DFT results

Q: What does DD-r2SCANH give for Al3Ga4PAs6 (R3m) ([0001] axis strained by +3%, remaining dimensions unchanged)?
A: The calculated band gap is 1.62 eV.

Q: What does r2SCAN+D4+SOC give for In2SbP (Cm)?
A: The calculated band gap is 0.00 eV.

Task: estimate the optB86b-vdW+SOC result for MoRu (Pm-3m).
Answer: calculated band gap 0.00 eV
When Mo0.5Ru0.5 (alloy) is measured, the band gap is 0 eV (a metal, no gap).

Q: What does DD-RSH-CAM+SOC give for Tl2CdZnF6 (P4/mmm) (+2.4% biaxial strain in the (001) plane)?
A: The calculated band gap is 6.40 eV.